* Ru7Sc4Ge6 (Im-3m), Mn on the Ru site (6-fold site), 1 in 14: MVS density of states within about 0.4 eV of the Fermi level 0.686 states/eV per atom, spin polarisation near the Fermi level 4.17 %, largest spin moment on one atom 3.319 μB
* SnIr6Sc5 (C2/m), Nb on the Sc site (site 2 of 3), 1 in 10: PBEsol substitution energy 1.42 eV